Task: estimate the PBE result for GaBi (space group R$\bar{3}$m).
Answer: volume per atom 27.9 Å3/atom

Task: estimate the r²SCAN result for PtAu (space group P-6m2) (+1.5% biaxial strain in the (0001) plane) (remark: doubtful).
Answer: DOS near E$_F$ (about ±0.2 eV) 0.499 states/eV per atom and energy relative to the unstrained structure 6.527 meV per atom